Simulation summary

With PET-OMat-S (machine-learned potential), we obtain for an As dopant on a Se site (AsSe) (site 2 of 2) in trigonal Cd₃SSe₂ (space group P31m) (1 in 12) a substitution energy of 1.63 eV.

With rVV10, we obtain for a Zr-for-Am substitution in rhombohedral americium antimonide (AmSb) (space group R-3m) (site fraction 1/14) (remark: doubtful: it includes the strain energy of another functional's geometry) a substitution energy of 0.19 eV.

Calculations on Sn substituting for Ir in Nb3Ir (space group Pm-3n) (1 in 8) with r2SCAN+SOC yield a substitution energy of 1.54 eV.

Calculations on Au on a lattice site (AuGe) (site 1 of 2) in ST12 Ge (1 in 48) with SevenNet-l3i5 (machine-learned potential) yield a substitution energy of 0.39 eV.

Calculations on a Hg dopant on an Al site (HgAl) in cubic AlRhZrMg (space group F4̄3m) (1 in 8) with r2SCAN meta-GGA yield a substitution energy of 1.36 eV.

With DFT (PBEsol), we obtain for a Si dopant on an Al site (SiAl) in trigonal AlLiRb₂F₆ (space group P3̄m1) (1 in 6) a substitution energy of 4.77 eV.

Calculations on a Te dopant on a S site (TeS) (next to 2 Cd and 2 Hg) in tetragonal ZnHgCd₂S₄ (space group P4̄m2) (1 in 16) with PET-OMat-S (machine-learned potential) yield a substitution energy of 0.49 eV.

With DFT (PBEsol), we obtain for a Mn dopant on an Ir site (MnIr) in cubic GaNiIr₂ (space group Fm3̄m) (1 in 16) a substitution energy of -0.30 eV.

With DFT (PBEsol), we obtain for a Ga dopant on an Al site (GaAl) (site 8 of 15) in orthorhombic Al₁₃Co₄ (space group Pnnm) (1 in 78) a substitution energy of 0.25 eV.

Calculations on Ag substituting for Rh in Ca2Rh3Pt (space group R-3m) (1 in 12) with OFR2 (remark: doubtful: it includes the strain energy of another functional's geometry) yield a substitution energy of 0.12 eV.

With HSE06 hybrid DFT, we obtain for a Sb dopant on a Te site (SbTe) in cubic Zn₃BeTe₄ (space group P4̄3m) (1 in 16) (remark: doubtful: it includes the strain energy of another functional's geometry) a substitution energy of 2.04 eV.

Calculations on a B dopant on a N site (BN) in monoclinic Y₄CNSe₂ (space group P2/m) (1 in 4) with DFT-LDA (remark: doubtful: it includes the strain energy of another functional's geometry) yield a substitution energy of 4.00 eV.

Calculations on Cl substituting for S (site 2 of 3) in Cd5S3Te2 (space group R3m) (1 in 12) with r2SCAN+D4+SOC (remark: doubtful: it includes the strain energy of another functional's geometry) yield a substitution energy of 0.53 eV.

Calculations on a Ga dopant on a Pt site (GaPt) (site 1 of 2) in D024 Pt₃Ti (1 in 24) with DFT (PBEsol) yield a substitution energy of 0.55 eV.

With DFT (PBEsol), we obtain for an Ag dopant on a Ge site (AgGe) in tetragonal WGe₂ (space group I4/mmm) (1 in 18) a substitution energy of 1.53 eV.

Calculations on a Fe dopant on a Ge site (FeGe) in chalcopyrite CdGeP₂ (space group I4̄2d) (1 in 8) with HSE06 hybrid DFT (remark: doubtful: it includes the strain energy of another functional's geometry) yield a substitution energy of 2.17 eV.